The (11-20) surface of ScInO3 (R-3) (10.7 Å film) was studied in DFT (r2SCAN), where its electron affinity equals 4.00 eV.